1. Si(100)-(2×1), with one H on each dimer atom, band of the scissor of CH2 bonded to C and Si (one mode per cell) at the reacting site after the step Si-H* + Si(nPr)(OMe)3 → Si-Si(nPr)(OMe)2* + MeOH, 1.2 nm² cell: rev-vdW-DF2 (remark: not checked against measurements; the product may have lower forms) I_IR per cell (E ⊥ surface) 2.9 km/mol
2. amorphous SiO2 surface model (OH coverage = 4.1 nm⁻²), band of the Si-O stretch of OH bonded to Si (mixed with the motion of the slab's own bonds; the higher in wavenumber of 2 such; 2 modes per cell) at the reacting site after the step O-H* + SiMe2(NMe2)2 → O-SiMe(NMe2)2* + CH4, A_cell = 1.5 nm²: rev-vdW-DF2 (remark: not checked against measurements; one small patch, and a learned potential made the glass; the product may have lower forms) I_IR per cell (E ⊥ surface) 150 km/mol
3. β-Si3N4(0001) with 6.0 NH2 and 6.0 NH per nm², band of the symmetric C-H stretch of CH3 bonded to N (4 modes per cell) at the reacting site after the step N-H* + Hf(NMe2)4 → N-Hf(NMe2)3* + HNMe2, 1.5 nm² cell: rev-vdW-DF2 (remark: not checked against measurements; the product may have lower forms) I_IR per cell (E ⊥ surface) 41 km/mol